Calculated properties

formula; system; theory; remark; electromechanical coupling kt² [%]
Sr/Ge co-substituted wurtzite AlN with cation-site fractions of 8.33% Sr and 8.33% Ge; no applied stress, one SQS realization with cell contents Al40Sr4Ge4N48; r²SCAN; the same calculation in r2SCAN+rVV10 missed its lab check; 4.7
wurtzite GaN with Zn on 8.33% of the cation sites and Ti on 8.33% of the cation sites; (0001) film at -2% biaxial strain, one quasi-random Ga40Zn4Ti4N48 cell; r²SCAN; not checked against measurements; 0.7
w-GaN:Lu with Lu at 33.3% of cation sites; (0001)-oriented film at -2% biaxial strain, single Ga32Lu16N48 special quasirandom structure; r²SCAN+rVV10; not checked against measurements; 4.6
w-ZnO:Mg with Mg at 33.3% of cation sites; (0001)-oriented film at 0% biaxial strain, single Zn32Mg16O48 special quasirandom structure; GGA-PBEsol; not checked against measurements; 11.1
wurtzite AlN with Ca on 8.33% of the cation sites and Si on 8.33% of the cation sites; (0001) film at -1% biaxial strain, one quasi-random Al40Ca4Si4N48 cell; r²SCAN; the same calculation in r2SCAN+rVV10 missed its lab check; 4.9
wurtzite AlN with Be on 8.33% of the cation sites and Zr on 8.33% of the cation sites; stress-free, one quasi-random Al40Be4Zr4N48 cell; GGA-PBEsol; the same calculation in r2SCAN+rVV10 missed its lab check; 11.5
w-Al0.67Sc0.33N:Y with Y at 12.5% of cation sites; no applied stress, one SQS realization with cell contents Al26Sc16Y6N48; GGA-PBEsol; the same calculation in r2SCAN+rVV10 missed its lab check; 28.2
wurtzite Zn0.67Mg0.33O with Sn on 4.17% of the cation sites and compensating vacancies on 4.17% of the cation sites; stress-free, one quasi-random Zn28Mg16Sn2O48 cell; r²SCAN+rVV10; "not checked against measurements; functionals disagree widely"; 29.2
wurtzite-structure AlN with an overall cation-site In fraction of 25% and the dopants placed only in every other basal plane; supercell of Al36In12N48, σij = 0 for all components; r²SCAN; the same calculation in r2SCAN+rVV10 missed its lab check; 4.0
Ca/Si co-substituted wurtzite Al0.75Sc0.25N with cation-site fractions of 2.08% Ca and 2.08% Si; no applied stress, one SQS realization with cell contents Al34Sc12SiCaN48; LDA; the same calculation in r2SCAN+rVV10 missed its lab check; 17.8
w-Al0.67Sc0.33N:B with B at 2.08% of cation sites; no applied stress, one SQS realization with cell contents Al31Sc16BN48; HSE; the same calculation in r2SCAN+rVV10 missed its lab check; 22.8
In/Y co-substituted wurtzite AlN with cation-site fractions of 4.17% In and 4.17% Y; no applied stress, one SQS realization with cell contents Al44In2Y2N48; r²SCAN; the same calculation in r2SCAN+rVV10 missed its lab check; 7.0
Ca/O co-substituted wurtzite Al0.67Sc0.33N (4.17% of cation sites Ca, 4.17% of anion sites O); no applied stress, one SQS realization with cell contents Al30Sc16Ca2N46O2; HSE; the same calculation in r2SCAN+rVV10 missed its lab check; 27.1
w-GaN:Nd with Nd at 4.17% of cation sites; no applied stress, one SQS realization with cell contents Ga46Nd2N48; r²SCAN; not checked against measurements; 1.7
wurtzite AlN doped with 16.7% Y on the cation sites, with the dopants aligned in continuous columns along the c axis; supercell of Al40Y8N48, σij = 0 for all components; r²SCAN; the same calculation in r2SCAN+rVV10 missed its lab check; 7.9
w-Ga0.75Sc0.25N:Y with Y at 2.08% of cation sites; no applied stress, one SQS realization with cell contents Ga35Sc12YN48; GGA-PBEsol; not checked against measurements; 7.7
Mg/V co-substituted wurtzite AlN with cation-site fractions of 8.33% Mg and 4.17% V; no applied stress, one SQS realization with cell contents Al42Mg4V2N48; GGA-PBEsol; the same calculation in r2SCAN+rVV10 missed its lab check; 8.3
w-Al0.67Sc0.33N:B with B at 16.7% of cation sites; (0001)-oriented film at 0% biaxial strain, single Al24Sc16B8N48 special quasirandom structure; r²SCAN; the same calculation in r2SCAN+rVV10 missed its lab check; 15.7
Mg/Zr co-substituted wurtzite GaN with cation-site fractions of 16.7% Mg and 16.7% Zr; (0001)-oriented film at -2% biaxial strain, single Ga32Mg8Zr8N48 special quasirandom structure; GGA-PBEsol; not checked against measurements; 4.3
w-AlN:Cr with Cr at 4.17% of cation sites; no applied stress, one SQS realization with cell contents Al46Cr2N48; HSE; the same calculation in r2SCAN+rVV10 missed its lab check; 8.4
Ca/Ge co-substituted wurtzite GaN with cation-site fractions of 16.7% Ca and 16.7% Ge; no applied stress, one SQS realization with cell contents Ga32Ca8Ge8N48; LDA; not checked against measurements; 2.8
wurtzite GaN doped with 25% Sc on the cation sites, with the dopants aligned in continuous columns along the c axis; supercell of Ga36Sc12N48, σij = 0 for all components; LDA; not checked against measurements; 6.2
wurtzite AlN with Nd on 25% of the cation sites; stress-free, one quasi-random Al36Nd12N48 cell; GGA-PBEsol; the same calculation in r2SCAN+rVV10 missed its lab check; 6.9
Zn/Hf co-substituted wurtzite Al0.75Sc0.25N with cation-site fractions of 2.08% Zn and 2.08% Hf; no applied stress, one SQS realization with cell contents Al34Sc12HfZnN48; r²SCAN+rVV10; this method missed its lab check; 15.7